compound, space group, system, functional, result
Pb₄CuSe₄S₄, #160, (0001) plane strained biaxially by -1.2%, GGA-PBE, mean density of states in a window of roughly ±0.4 eV centred on EF 0.525 states/eV per atom; strain energy Es 1.736 meV atom⁻¹; average in-plane stress (σxx + σyy)/2 (tensile > 0) -0.767 GPa
NbTaNaKO₆, #47, -, GGA-PBE, E_form -2.60 eV atom⁻¹